| compound | space group | theory | result |
|---|---|---|---|
| Ca3 O12 Sr1 V4 | Pm, no. 6 | r²SCAN+U and HSE06 | stiffness coefficient c$_{11}$ 303 GPa; stiffness coefficient c$_{12}$ 137 GPa; stiffness coefficient c$_{13}$ 120 GPa; stiffness coefficient c$_{22}$ 271 GPa; stiffness coefficient c$_{23}$ 116 GPa; stiffness coefficient c$_{33}$ 308 GPa |
| As1 Br1 Hg3 Se4 | P6$_3$mc, no. 186 | r²SCAN+rVV10 and r²SCAN | stiffness coefficient c$_{11}$ 72.7 GPa; stiffness coefficient c$_{12}$ 31.6 GPa; stiffness coefficient c$_{13}$ 20.5 GPa; stiffness coefficient c$_{33}$ 28.0 GPa; stiffness coefficient c$_{44}$ 12.2 GPa |
| N3 V1 Zn2 | Cmc2$_1$, no. 36 | DFT (r2SCAN) | stiffness coefficient c$_{44}$ 58.9 GPa; stiffness coefficient c$_{55}$ 61.3 GPa; stiffness coefficient c$_{66}$ 64.5 GPa |
| N3 Sr2 Ta1 | Cmc2$_1$, no. 36 | DFT (r2SCAN) | stiffness coefficient c$_{11}$ 140 GPa; stiffness coefficient c$_{12}$ 84.3 GPa; stiffness coefficient c$_{13}$ 63.8 GPa; stiffness coefficient c$_{22}$ 147 GPa; stiffness coefficient c$_{23}$ 74.3 GPa; stiffness coefficient c$_{33}$ 105 GPa |